| formula | symmetry | functional | remark | DOS near E_F (about ±0.2 eV) [states/eV per atom] |
|---|---|---|---|---|
| Zr4SnC2As | P-6m2 | HSE06 hybrid DFT | doubtful: the average over energy may be far from the value at the Fermi level itself, and can even change the other way | 0.230 |